Calculated properties

According to LDA, ordered MgSe0.125S0.125Te0.75 (Pm) has an electron effective mass m* of 0.18 m_e.
At the PBEsol level, Ba3Lu4O9 (R-3) shows an electron effective mass m* of 0.41 m_e.
According to LDA (VWN), BiAsSe3 (R3m) has an electron effective mass m* of 0.20 m_e.
At the r²SCAN level, ordered SrZn0.5Cd0.5OTe (Cm) shows an electron effective mass m* of 0.22 m_e.
According to HSE12, Be2SrAs2 (P-3m1) has an electron effective mass m* of 0.37 m_e.
At the PBEsol level, Ag2CaSnS4 (I-42m) shows an electron effective mass m* of 0.20 m_e.
At the TASK level, ordered MgSn0.5Si0.5As2 (I-4) shows an electron effective mass m* of 0.48 m_e.
According to LDA, Bi2STeCl2 (P3m1) has an electron effective mass m* of 0.62 m_e.